V_O defect in the interface region of SiO₂ on GaN(1-100) (2-coordinate site (bonded to Si) in a-SiO₂, 4.3 Å away from interface 2, electron chemical potential at the GaN VBM, O₂ molecules as reservoir) was studied in HISS (remark: one site in one model; not checked against measurements), where its formation energy (q = +1) equals 3.45 eV and its formation energy (q = 0) equals 5.65 eV.
Within HSE06 (partly with r2SCAN force constants) + T-matrix and Boltzmann transport, fluorine on the phosphorus site in zinc-blende boron phosphide (1E20 defects/cm3, defect charge +1 e, 1 unpaired e⁻, F relaxed away from the ideal site, free-carrier scattering not included) (remark: the same calculation in r2SCAN missed its lab check on dopants that give free carriers; leaves out scattering by the defect's spin or reorientation; from a small supercell, whose images affect the defect strongly) is found to have an average phonon-defect scattering rate at 1.5 THz of 0.38 ns⁻¹, an average phonon-defect scattering rate at 2 THz of 1.4 ns⁻¹, an average phonon-defect scattering rate at 3 THz of 12 ns⁻¹, an average phonon-defect scattering rate at 4 THz of 320 ns⁻¹, an average phonon-defect scattering rate at 6 THz of 110 ns⁻¹ and an average phonon-defect scattering rate at 8 THz of 150 ns⁻¹.
ZrNiGa [P-62m, no. 189] (DFT-r2SCAN optimised crystal structure) was studied in HSE06 + Boltzmann transport with a constant relaxation time (remark: the same calculation in r2SCAN missed its lab check on Hall coefficients for a constant mean free path; so anisotropic that a polycrystal's value can lie far from the mean; numerically unsure, as it hardly conducts in one direction), where its ordinary Hall effect (OHE) coefficient in a weak a-axis magnetic field at 295 K (negative for electrons) equals -1.36 ×10⁻¹⁰ m³/C, its ordinary Hall coefficient R0 in the low-field limit (T = 295 K, H ∥ c, negative for electrons) equals 27.3 ×10⁻¹⁰ m³/C and its low-field ordinary Hall constant at 295 K, averaged over field directions (positive if hole-like) equals 8.18 ×10⁻¹⁰ m³/C.
Within DFT-r2SCAN, polar o-Hf₀.₅Zr₀.₅O₂ with 6.25% of the cations replaced by Ti (film orientation (001), -2% biaxial strain, single quasi-random Hf₁₅Zr₁₅Ti₂O₆₄ supercell, lowest unconstrained path located for switching 32 formula units) (remark: not checked against measurements; the path passes a structure below both polar states) is found to have a polarization switching barrier of 30.5 meV per formula unit.